Simulation summary

At the rev-vdW-DF2 level, the band of the rock of CH3 bonded to C (mixed with the N-C stretch of CH2 bonded to C and N; the 3rd highest in wavenumber of 4 such; 2 modes per cell) at the reacting site after the step O-H* + Hf(NEtMe)4 → O-Hf(NEtMe)3* + HNEtMe on a-SiO₂ surface at a coverage of 4.1 OH/nm² (1.5 nm² cell) (remark: such values missed their lab check in r2SCAN+rVV10; one small patch, and a learned potential made the glass; the product may have lower forms) shows a harmonic wavenumber (intensity-weighted mean) of 867 cm-1.
At the DFT-PBEsol level, the band of the wag of SiH2 bonded to two Si (one mode per cell) at the reacting site before the step SiH2* → Si* + H2(g) (bridging the two atoms of one dimer (Si and Si)) on otherwise clean Si(001)-2×1 (2.4 nm² cell) shows a harmonic wavenumber of 528 cm-1.
At the r2SCAN+rVV10 level, the band of the rock of NH2 bonded to Si (one mode per cell) at the reacting site before the step N-H* + SiH3(NiPr2) → N-SiH3* + HNiPr2 on β-Si₃N₄(0001) with 6.0 NH₂/nm² and 6.0 NH/nm² (1.5 nm² cell) (remark: such values missed their lab check in r2SCAN+rVV10; less sure, as it couples to atoms that were held) shows a harmonic wavenumber of 853 cm-1 and a harmonic wavenumber with D in place of H of 646 cm-1.
According to PBEsol at r2SCAN's lattice, the carbon-nitrogen pair (C_O–N_O) in monoclinic HfO₂ (P2₁/c) (charge +2, at a 3-fold site of O, C1 symmetry, local vibrational mode: the only one, mainly a stretch of N-C) (remark: its lab check passed, but had no case like this) has a harmonic wavenumber of 1685 cm-1.